Computed values

r2SCAN+rVV10 predicts that GaN(10-10) with one F atop each top-layer Ga and one H atop each top-layer N, after 2.0 HF/nm² uptake (in-plane supercell area: 0.99 nm2) (remark: from a provisional projection) has a mean H-F ICOHP (added H bonded to 1 F) of -9.22 eV and a mean H-F bond order ICOBI (added H bonded to 1 F) of 0.65.